First-principles data

We ran HSE06 on Mg<sub>2</sub>AlGeAs<sub>3</sub>Te in P2<sub>1</sub> and found that its magnetic moment per atom is 0.00 μ_B/atom.
We ran r2SCAN on Ag<sub>6</sub>Si<sub>2</sub>O<sub>7</sub> in C2/m and found that its magnetic moment per atom is 0.00 μ_B/atom.
When BaMg<sub>3</sub>Sb<sub>3</sub> in P6<sub>3</sub>/mmc is calculated with r2SCAN, the magnetic moment per atom is 0.00 μ_B/atom.
When Mg<sub>8</sub>Mo<sub>16</sub>O<sub>31</sub>F in Cm is calculated with r²SCAN+U, the magnetic moment per atom is 0.09 μ_B/atom.
We ran r2SCAN on Hf<sub>4</sub>Ir<sub>2</sub>Pd<sub>2</sub>Sn<sub>2</sub>SbAs in Pm and found that its magnetic moment per atom is 0.00 μ_B/atom.
When KZr3N4 in R-3m is calculated with r²SCAN+rVV10, the magnetic moment per atom is 0.00 μ_B/atom.
We ran r²SCAN+rVV10 on LiAsO<sub>3</sub> in Pnna and found that its magnetic moment per atom is 0.00 μ_B/atom.
We ran r²SCAN+rVV10 on GaAlP<sub>12</sub>N<sub>22</sub> in Pm and found that its magnetic moment per atom is 0.00 μ_B/atom.
We ran r2SCAN on Fe<sub>2</sub>Pd in Fd-3m and found that its magnetic moment per atom is 1.99 μ_B/atom.
When Cs3Bi2(PO4)3 in C2/c is calculated with r2SCAN, the magnetic moment per atom is 0.00 μ_B/atom.
When HoWO<sub>4</sub>Cl in C2/m is calculated with r2SCAN (remark: 4f moments left out), the magnetic moment per atom is 0.00 μ_B/atom.
We ran PBE0 on Y<sub>5</sub>GaSi<sub>6</sub>O<sub>21</sub> in C2 and found that its magnetic moment per atom is 0.00 μ_B/atom.
We ran r2SCAN on Sm2HfN3 in P21/m (remark: 4f moments left out) and found that its magnetic moment per atom is 0.00 μ_B/atom.
When monoclinic RbK2PrV2O8 in C2/c is calculated with r2SCAN (remark: 4f moments left out), the magnetic moment per atom is 0.00 μ_B/atom.
We ran HSE06 on Li<sub>3</sub>CuGa<sub>4</sub>Si<sub>8</sub>O<sub>24</sub> in C2 and found that its magnetic moment per atom is 0.00 μ_B/atom.
We ran B3LYP on Ca3C3Se in P-6m2 and found that its magnetic moment per atom is 0.00 μ_B/atom.
We ran r²SCAN+U on K2TiCl4 in Pbam and found that its magnetic moment per atom is 0.00 μ_B/atom.
We ran PBEsol on MnAuO<sub>2</sub> in C2/m and found that its magnetic moment per atom is 0.00 μ_B/atom.
When La3Sb2Se3 in P4/nmm is calculated with r2SCAN, the magnetic moment per atom is 0.00 μ_B/atom.
We ran r2SCAN on Ni<sub>2</sub>AlSi<sub>2</sub> in P-3m1 and found that its magnetic moment per atom is 0.00 μ_B/atom.
When Pd<sub>4</sub>Pt<sub>11</sub>Hg<sub>2</sub>Bi<sub>12</sub>Te<sub>2</sub> in R-3m is calculated with r²SCAN+rVV10, the magnetic moment per atom is 0.00 μ_B/atom.
We ran r²SCAN+rVV10 on Sn(OH)F in P2<sub>1</sub>2<sub>1</sub>2<sub>1</sub> and found that its magnetic moment per atom is 0.00 μ_B/atom.
We ran r2SCAN on Pt3Ga2GeSi3 in Pcca and found that its magnetic moment per atom is 0.00 μ_B/atom.
When Cs<sub>2</sub>TlYI<sub>6</sub> in P2<sub>1</sub>/c is calculated with r²SCAN+rVV10, the magnetic moment per atom is 0.00 μ_B/atom.